Bi2SmRb3Te6 (#12); r2SCAN+rVV10; hole mass along the a-axis 0.81 m₀; hole mass along the b-axis 0.82 m₀; out-of-plane hole effective mass (⊥ ab) 16 m₀
CrKAs2O7 (#2); r2SCAN+U; effective hole mass along a direction 5 degrees from the crystallographic b axis 14 m₀; hole eff. mass (13° from c) 26 m₀
Ca2BaCs3H9 (#164); r2SCAN; effective hole mass parallel to the ab plane 1.4 m₀; hole effective mass along the c axis 2.2 m₀
perovskite sodium antimonate (#62); r2SCAN; hole mass along the a-axis 3.0 m₀; hole mass along the b-axis 4.6 m₀; hole effective mass along the c axis 4.9 m₀
Hg3SbI3 (#6); r2SCAN+rVV10; hole mass along the b-axis 0.073 m₀; hole eff. mass (5° from c) 1.1 m₀; m_h* (5° from a*) 4.7 m₀
K2WBr6 (I4/m); r2SCAN+U+rVV10; effective hole mass parallel to the ab plane 11 m₀; hole effective mass along the c axis 13 m₀
Pa2O3Br4 (C2/m); r2SCAN+rVV10; hole eff. mass (22° from c) 0.62 m₀; hole mass along the b-axis 1.6 m₀; hole mass 8° off [101] 2.1 m₀
Tl2TiW3O12 (C2); r2SCAN; hole effective mass at 3 degrees from the crystallographic a direction 2.0 m₀; hole mass along the b-axis 6.2 m₀; hole mass 3° off the ab-plane normal 17 m₀
RuInBa2O6 (#164); r2SCAN; effective hole mass parallel to the ab plane 3.8 m₀; hole effective mass along the c axis 12 m₀
ThOsH6 (R-3m); r2SCAN; effective hole mass parallel to the ab plane 2.1 m₀; hole effective mass along the c axis 4.0 m₀
BeNa2GeTe4 (#82); r2SCAN+rVV10; effective hole mass parallel to the ab plane 0.79 m₀; hole effective mass along the c axis 0.32 m₀
Mg2AlTaN4 (Pmn21); r2SCAN; hole effective mass along the c axis 1.4 m₀; hole mass along the a-axis 1.8 m₀; hole mass along the b-axis 2.4 m₀
Li2PbHgBr6 (R3); r2SCAN+rVV10; effective hole mass parallel to the ab plane 1.5 m₀; hole effective mass along the c axis 8.8 m₀
SnRbCsS3 (#12); r2SCAN+rVV10; hole mass along the b-axis 1.2 m₀; hole mass 2° off the ab-plane normal 4.9 m₀; hole effective mass at 2 degrees from the crystallographic a direction 12 m₀
AgSrSbS3 (#11); r2SCAN; hole mass along the b-axis 0.57 m₀; hole mass along the a-axis 7.9 m₀
RuCu2AgF8 (#2); r2SCAN; m_h* (24° from a*) 2.0 m₀; hole effective mass at 24° from the normal to the ac plane 2.7 m₀; hole mass 10° off [111] 4.3 m₀
RuAs3 (#2); r2SCAN; hole mass 15° off [1−10] 0.74 m₀; hole effective mass at 18° from the normal to the ac plane 1.9 m₀; hole eff. mass (12° from c) 5.4 m₀
SnFeCaF6 (#102); r2SCAN+U; effective hole mass parallel to the ab plane 33 m₀; hole effective mass along the c axis 8.3 m₀
C8H8N6O3 (#2); r2SCAN+rVV10; hole mass 18° off [01−1] 2.9 m₀; hole mass 17° off [011] 4.5 m₀; m_h* (9° from a*) 9.2 m₀
PuEr2Ca3N6 (#12); r2SCAN; hole effective mass at 4 degrees from the crystallographic a direction 0.88 m₀; hole mass along the b-axis 1.0 m₀; hole mass 4° off the ab-plane normal 3.7 m₀
C14H14BrNO3 (#2); r2SCAN+rVV10; hole mass 2° off [110] 5.3 m₀
C34H30N4O12 (#2); r2SCAN+rVV10; hole mass 10° off [1−10] 4.4 m₀; hole mass 13° off [110] 15 m₀
USbS4 (#12); r2SCAN+rVV10; hole eff. mass (13° from c) 0.48 m₀; hole mass along the b-axis 1.0 m₀; m_h* (13° from a*) 2.3 m₀
YTb3N4 (#65); r2SCAN; hole effective mass along the c axis 0.48 m₀; hole mass along the a-axis 0.48 m₀; hole mass along the b-axis 0.49 m₀